1. fcc Cu(111) junction with an Si areal density of 7.5 × 10¹⁸ m⁻² between the two Cu leads, stack order from bottom to top, close-packed directions parallel, twin-related electrodes: r2SCAN meta-GGA (remark: an idealized interface; a lower structure may exist) electrons lost per unit area by the Si (Bader analysis, negative if gained) 0.6 e/nm²